## ordered Hf0.5Zr0.5O2 (space group P-4m2, No. 115)
DFT-PBE results
remark: doubtful
lowest optical phonon at the zone centre (negative if imaginary): 54.34 cm⁻¹

## ordered YPtAs0.5Sb0.5 (space group R3m, No. 160)
DFT-PBE results
lowest optical phonon at the zone centre (negative if imaginary): 53.95 cm⁻¹

## chalcopyrite AgGaSe2 (space group I-42d)
DFT (LDA) results
lowest optical phonon at the zone centre (negative if imaginary): 16.34 cm⁻¹

## Fe2PtPd (space group I4/mmm, No. 139)
EAM (force field) results
lowest optical phonon at the zone centre (negative if imaginary): 105.0 cm⁻¹